Calculated properties

* ZrTiSi2 (space group Amm2): optB88-vdW N(E) within ~0.2 eV of EF 0.335 states/eV per atom, mean magnitude of the group velocity on the Fermi surface 3.619 10⁵ m/s
* Al1 In1 Sc2 (space group Pmmm, orthorhombic), lattice parameters set to MgSc2In values: MS2 N(E) within ~0.2 eV of EF 0.838 states/eV per atom, mean magnitude of the group velocity on the Fermi surface 2.860 10⁵ m/s
* La1 Si1 Zn1 (space group P6_3/mmc, hexagonal): PBEsol N(E) within ~0.2 eV of EF 0.765 states/eV per atom, Hill shear modulus 61.69 GPa, isotropic Young's modulus in the Voigt–Reuss–Hill (VRH) scheme 148.7 GPa, elastic tensor component C11 182.6 GPa, elastic tensor component C12 44.29 GPa, elastic tensor component C13 48.04 GPa
* Pd6 W1 Zn1 (space group P4/mmm, tetragonal): WC N(E) within ~0.2 eV of EF 0.375 states/eV per atom
* Co1 Cu1 Ni1 (space group P3m1, trigonal): PBEsol+SOC N(E) within ~0.2 eV of EF 1.097 states/eV per atom, highest spin magnetic moment among all atomic sites 1.620 μ_B, maximum absolute local orbital moment 0.071 μ_B
* S1 Zr2 (space group P6_3/mmc, hexagonal), uniaxial strain ∥ [0001]: -1.5%: HSE06 N(E) within ~0.2 eV of EF 0.297 states/eV per atom, strain energy per atom 3.442 meV atom⁻¹, applied uniaxial stress (σ > 0 for tension) -3.643 GPa
* Ba2 Mg1 (space group I4/mmm, tetragonal): PBEsol N(E) within ~0.2 eV of EF 1.250 states/eV per atom, mean magnitude of the group velocity on the Fermi surface 3.302 10⁵ m/s, Hill shear modulus 8.66 GPa, isotropic Young's modulus in the Voigt–Reuss–Hill (VRH) scheme 21.10 GPa, elastic tensor component C11 23.09 GPa, elastic tensor component C12 8.29 GPa
* NiTe (space group R3m), on the lattice of PdTe: PBEsol N(E) within ~0.2 eV of EF 0.730 states/eV per atom
* Al1 Ni4 Sc1 (space group Cmmm, orthorhombic): optB86b-vdW N(E) within ~0.2 eV of EF 0.583 states/eV per atom
* Mo4 Nb1 W1 (space group Cmmm, orthorhombic): TM N(E) within ~0.2 eV of EF 0.498 states/eV per atom
* BaLa (space group P-3m1), on the lattice of BaSr: PBEsol N(E) within ~0.2 eV of EF 1.922 states/eV per atom
* Al1 As3 Ga3 N1 (space group P3m1, trigonal): LDA N(E) within ~0.2 eV of EF 0.076 states/eV per atom